Simulation summary

r2SCAN+rVV10 gives ReTe3 in Im-3 a volume of 26.8 A^3/atom.
r²SCAN predicts that the (01-12) face of FeNi2Ir2 in R-3m has an E_surf of 2.39 J/m2.
r²SCAN predicts that Ti2V2C3 in C2/m has a ρ of 5.14 g cm⁻³, an energy relative to the most stable decomposition products of -6 meV per atom, a cohesive energy of 6.75 eV per atom and a DOS at the Fermi level of 0.38 per eV per atom.
r²SCAN predicts that interstitial H in PtSnGe in P21 has a single-atom hydrogen binding energy in the host of -0.37 eV, an effective volume of one added hydrogen atom of 5.2 Å³ and a Δμ_tot of the cell upon incorporation of a single H atom of 0.00 μB.
r²SCAN predicts that the (001) surface of Cs2Na3WAs3Se in P21/c has an E_surf of 0.33 J/m2.
r2SCAN+rVV10 gives Rh2SnAs in P21/m a total magnetic moment per atom of 0.00 μ_B/atom.
PBEsol gives LaBi3O6 in Ia-3 an elastic shear modulus of 29 GPa and a Young's modulus (Y) of 80 GPa.
r2SCAN+U gives CoSc2O4 in Pnma an elastic shear modulus of 61 GPa and a Young's modulus (Y) of 149 GPa.